tetragonal Au2 Pt1 Zn1 in P4/mmm, tetragonal, neutral Zn-on-Pt antisite, 32-atom supercell, elemental reference states by PBEsol (remark: doubtful) -> ΔEf 0.3 eV
tetragonal ordered FeS0.5Se0.5 in P4mm, tetragonal, neutral Se vacancy, 32-atom supercell, elemental reference states by rVV10 (remark: doubtful) -> ΔEf 3.0 eV
YSc3Al2N6 in C2/m, neutral N vacancy (next to 2 Al and 4 Sc), 36-atom cell, from the pure elements by r2SCAN+rVV10 -> ΔEf 4.0 eV
PbCdSnTe3 in P1, neutral Cd vacancy (site 1 of 2), 36-atom cell, from the pure elements by MACE-MPA-0 (machine-learned potential) -> ΔEf 0.8 eV
rhombohedral Ag1 Al1 Sc4 Zn2 in R-3m, rhombohedral, neutral Al vacancy, 32-atom supercell, elemental reference states by optB88-vdW (remark: doubtful: it includes the strain energy of another functional's geometry) -> ΔEf 1.9 eV
monoclinic Hg3 S1 Se7 Zn5 in Pm, monoclinic, neutral Li at an interstitial site, 32-atom supercell, elemental reference states by r2SCAN+rVV10 -> ΔEf -0.3 eV
Ti3SiO8 in Pm, neutral Ti vacancy (site 1 of 3), 24-atom cell, from the pure elements by r2SCAN (remark: doubtful: it includes the strain energy of another functional's geometry) -> ΔEf 15.3 eV
monoclinic Al5 As3 In1 N3 in Cm, monoclinic, neutral N vacancy (next to 4 Al), 36-atom supercell, elemental reference states by PET-OMAD-S (machine-learned potential) -> ΔEf 2.2 eV
monoclinic Co8 Mo1 Nb3 in Cm, monoclinic, neutral Co vacancy (site 2 of 6), 36-atom supercell, elemental reference states by SevenNet-l3i5 (machine-learned potential) -> ΔEf 1.4 eV
hexagonal Hf5 Sb3 Zn1 in P6_3/mcm, hexagonal, neutral Zn vacancy, 36-atom supercell, elemental reference states by PBEsol -> ΔEf 1.4 eV
hexagonal ordered Ta0.6Nb0.4N in P-6m2, hexagonal, neutral N vacancy (next to 3 Nb and 3 Ta), 40-atom supercell, elemental reference states by r2SCAN+SOC -> ΔEf 5.0 eV
Al2AsSb in P3m1, neutral As vacancy (site 2 of 2), 32-atom cell, from the pure elements by rev-vdW-DF2 (remark: doubtful: it includes the strain energy of another functional's geometry) -> ΔEf 3.7 eV
Ba2SnBi2 in P4/mbm, neutral H interstitial, 30-atom cell, from the pure elements by rev-vdW-DF2 (remark: doubtful: it includes the strain energy of another functional's geometry) -> ΔEf 0.2 eV
monoclinic C3 N6 Sc2 in C2/m, monoclinic, neutral N vacancy (site 1 of 3), 33-atom supercell, elemental reference states by WC (remark: doubtful: it includes the strain energy of another functional's geometry) -> ΔEf 2.7 eV
orthorhombic As1 Co1 Ni1 in Pnma, orthorhombic, neutral As-on-Co antisite, 24-atom supercell, elemental reference states by HSE06 (remark: doubtful: it includes the strain energy of another functional's geometry) -> ΔEf 3.2 eV
tetragonal Ag1 Au1 In1 in I4mm, tetragonal, neutral Ag vacancy, 27-atom supercell, elemental reference states by PET-OMAD-S (machine-learned potential) -> ΔEf 0.2 eV